DFT results

DFT (r2SCAN) gives trigonal La2Pt2SbP (#156) an imaginary part of the interband dielectric function at 0.5 eV of 26, an imaginary part of the interband dielectric function at 0.75 eV of 14, an imaginary part of the interband dielectric function at 1 eV of 15, an imaginary part of the interband dielectric function at 1.25 eV of 21, an imaginary part of the interband dielectric function at 1.5 eV of 19 and an imaginary part of the interband dielectric function at 2 eV of 13.

DFT (r2SCAN) predicts that tetragonal Sc2CoCu (#123) has an imaginary part of the interband dielectric function at 0.5 eV of 52, an imaginary part of the interband dielectric function at 0.75 eV of 46, an imaginary part of the interband dielectric function at 1 eV of 18, an imaginary part of the interband dielectric function at 1.25 eV of 14, an imaginary part of the interband dielectric function at 1.5 eV of 11 and an imaginary part of the interband dielectric function at 2 eV of 12.

DFT (r2SCAN) predicts that orthorhombic CaAg6In6 (#71) has an imaginary part of the interband dielectric function at 0.5 eV of 97, an imaginary part of the interband dielectric function at 0.75 eV of 69, an imaginary part of the interband dielectric function at 1 eV of 59, an imaginary part of the interband dielectric function at 1.25 eV of 45, an imaginary part of the interband dielectric function at 1.5 eV of 36 and an imaginary part of the interband dielectric function at 2 eV of 21.

r2SCAN+rVV10 gives In2Zr3Te6 (C2/m) an imaginary part of the interband dielectric function at 0.5 eV of 6.6, an imaginary part of the interband dielectric function at 0.75 eV of 5.3, an imaginary part of the interband dielectric function at 1 eV of 7.8, an imaginary part of the interband dielectric function at 1.25 eV of 13, an imaginary part of the interband dielectric function at 1.5 eV of 13 and an imaginary part of the interband dielectric function at 2 eV of 9.9.